Compound  Symmetry  Functional  Remark  Heat of formation [eV per atom]
Al2 As1 Bi3 Ga2  P3m1  HSE  doubtful: it includes the strain energy of another functional's geometry  -0.08
Ca3 Cl3 P1  Cmmm  r²SCAN  -  -2.32
Cd1 Cu2 S2 Se2 Ti1  Fmm2  PET-OMat-S+D3(BJ) (machine-learned potential)  -  -0.62
Al1 As1 P1 Tl1  P-4m2  r2SCAN+D3(BJ)  -  -0.24
BeHgZnS3  Imm2  HSE  -  -0.74
S4 Se2 Sn3  Cm  rVV10  -  -0.42
Ag2 Au7 Cu1  C2  BEEF-vdW  -  -0.03
Al1 Co8 Ga1 La2  Immm  HSE  -  -0.31
Ag1 Au1 K2 S2  C2/m  SevenNet-l3i5 (machine-learned potential)  -  -0.71
Pt1 Ru2 Sc3  P4/mmm  r2SCAN+rVV10  -  -0.90
IrWO5  Amm2  DFT-LDA  -  -1.78
Cd2 Mg1 S3 Se1 Zn1  Cm  PET-OMAD-S (machine-learned potential)  -  -0.84
Mg6 O8 Zr1  Fm-3m  HSE  doubtful: it includes the strain energy of another functional's geometry  -2.83
Li2GaAlSe4  I-42m  MACE-MPA-0 (machine-learned potential)  -  -0.99
Be1 Cd1 Se4 Zn2  Cm  DFT-LDA  doubtful: it includes the strain energy of another functional's geometry  -0.62
Y3Fe2Hg  P4/mmm  r²SCAN  not the ground state; doubtful: it relaxed to a cell whose proportions differ from the given one's by over 8%  -0.06
Cl2 Co1 O2 Sr2  I4/mmm  BLYP  -  -2.28
LaCuGa  Imm2  HSE  doubtful: it includes the strain energy of another functional's geometry  -0.53
Ge3 Se12 Si1 Sn4  P1  r2SCAN+rVV10  -  -0.39
Au2 S3 Sc2 Se1  Cm  WC  doubtful: it includes the strain energy of another functional's geometry  -1.03
Ca1 Ge1 O8 P2  C2/m  HSE  -  -2.48
Hg1 Mg1 P4 Si2  I-4  AM05  -  -0.31
Ca2Mg2Au4AlGa  C222  WC  -  -0.61
ordered InAs$_{0.8}$Sb$_{0.2}$  R3m  HSE  -  -0.32